{"compound": "monoclinic ordered LiMg0.5Cd1.5ScTe4", "space_group": "#5", "method": "PBEsol", "excess enthalpy over a mechanical mixture of I-42m LiCd2ScTe4 and I-42m LiMg2ScTe4 [meV per atom]": 0.295}
{"compound": "LiMgCdScTe4", "space_group": "C2", "method": "LDA", "remark": "doubtful: it includes the strain energy of another functional's geometry", "excess enthalpy over a mechanical mixture of I-42m LiCd2ScTe4 and I-42m LiMg2ScTe4 [meV per atom]": 0.376}